First-principles data

compound, symmetry, system, method, remark, result
Si₂N₂O, Cmc2₁, O-O pair (O_N–O_N), r2SCAN meta-GGA, the host may rearrange around O_N–O_N(-1), (−1/−2) CTL above the VBM 4.69 eV
brownmillerite Sr₂ScGaO₅, -, vacant Sr site (Vac_Sr), DD-RSH-CAM, -, (0/−1) CTL above the VBM 1.61 eV; (0/−1) CTL below the CBM 4.39 eV; (−1/−2) CTL above the VBM 1.65 eV; (−1/−2) CTL below the CBM 4.34 eV
Sr7Zr(BO3)6, R-3, "O vacancy, site 18f at 0.01 0.74 0.8", HSE06 hybrid DFT, -, (+2/+1) CTL above the VBM 3.17 eV; (+2/+1) CTL below the CBM 2.70 eV; (+1/0) CTL above the VBM 3.41 eV; (+1/0) CTL below the CBM 2.45 eV; (0/−1) CTL above the VBM 5.42 eV; (0/−1) CTL below the CBM 0.44 eV
9R-BaSiO₃, -, "vacant Si site (Vac_Si), Wyckoff site 6c, atomic coordinates 0, 0, 0.38", r2SCAN with HSE06 band edges, -, (−3/−4) CTL above the VBM 1.67 eV; (−3/−4) CTL below the CBM 3.64 eV
4H-SiC, P63mc, Cl on C's site next to Ga on Si's site, HSE06 hybrid DFT, -, (+2/+1) CTL above the VBM 2.23 eV; (+2/+1) CTL below the CBM 0.91 eV; (+1/0) CTL above the VBM 2.50 eV; (+1/0) CTL below the CBM 0.64 eV; (0/−1) CTL above the VBM 3.00 eV; (0/−1) CTL below the CBM 0.14 eV
monoclinic HfO2, P21/c, N on O's site next to N on O's site, r2SCAN meta-GGA, -, (+4/+3) CTL above the VBM 0.65 eV; (+3/+2) CTL above the VBM 1.36 eV; (+2/+1) CTL above the VBM 1.79 eV; (+1/−2) CTL above the VBM 1.82 eV
Li2GeO3, Cmc21, Nd on Li's site, r2SCAN with HSE06 band edges, further charges may be stable; 4f levels left out, (+2/0) CTL above the VBM 3.86 eV; (+2/0) CTL below the CBM 1.81 eV
CsNbB2O6, Pmn21, W on Nb's site, HSE06 hybrid DFT, -, (+1/0) CTL above the VBM 3.97 eV; (+1/0) CTL below the CBM 0.84 eV; (0/−1) CTL above the VBM 4.29 eV; (0/−1) CTL below the CBM 0.52 eV
ordered Hg₀.₅Zn₀.₅S, P4̄m2, native S interstitial (Sᵢ), HSE06 hybrid DFT, -, (+2/+1) CTL above the VBM 0.09 eV; (+2/+1) CTL below the CBM 1.44 eV; (+1/0) CTL above the VBM 0.70 eV; (+1/0) CTL below the CBM 0.84 eV
Mg3ZnO4, Pmmm, Zn vacancy, HSE06 hybrid DFT, -, (−1/−2) CTL above the VBM 0.61 eV; (−1/−2) CTL below the CBM 4.27 eV
Cd₂(SO₄)(OH)₂, C2/c, Cd-site vanadium, HSE06 hybrid DFT, -, (+2/+1) CTL above the VBM 0.80 eV; (+2/+1) CTL below the CBM 3.77 eV; (+1/0) CTL above the VBM 3.33 eV; (+1/0) CTL below the CBM 1.25 eV
tuite (Ca₃(PO₄)₂), -, "O-site N (N_O), Wyckoff site 18h, x = 0.16, y = 0.84, z = 0.57", HSE06 hybrid DFT, further charges may be stable, (+3/+1) CTL above the VBM 1.25 eV; (+3/+1) CTL below the CBM 6.23 eV; (+1/0) CTL above the VBM 2.16 eV; (+1/0) CTL below the CBM 5.33 eV; (0/−1) CTL above the VBM 2.52 eV; (0/−1) CTL below the CBM 4.96 eV
ternary skutterudite Ge₃Ir₂S₃, -, "vacant Ir site (Vac_Ir), 18f lattice site located at 0.0, 0.5, 0.75", r2SCAN with HSE06 band edges, further charges may be stable, (0/−1) CTL above the VBM 0.27 eV; (0/−1) CTL below the CBM 1.33 eV; (−1/−2) CTL above the VBM 0.85 eV; (−1/−2) CTL below the CBM 0.74 eV; (−2/−3) CTL above the VBM 0.94 eV; (−2/−3) CTL below the CBM 0.65 eV
copper magnesium titanium sulfide (Cu₂MgTiS₄), I4̄2m, Ti-on-Mg antisite (Ti_Mg), HSE06 hybrid DFT, further charges may be stable, (+2/+1) CTL above the VBM 0.14 eV; (+2/+1) CTL below the CBM 1.81 eV; (+1/0) CTL above the VBM 1.44 eV; (+1/0) CTL below the CBM 0.50 eV; (0/−1) CTL above the VBM 1.48 eV; (0/−1) CTL below the CBM 0.47 eV
indium aluminum arsenide (In₂AlAs₃), I4̄m2, As-on-Al antisite (As_Al), r2SCAN+rVV10 with HSE06 band edges, -, (+2/+1) CTL above the VBM 0.10 eV; (+2/+1) CTL below the CBM 1.02 eV; (+1/0) CTL above the VBM 0.52 eV; (+1/0) CTL below the CBM 0.60 eV
Cu2AlBSe4, I-4, Mg on Al's site, r2SCAN with HSE06 band edges, -, (0/−1) CTL above the VBM 0.10 eV; (0/−1) CTL below the CBM 2.54 eV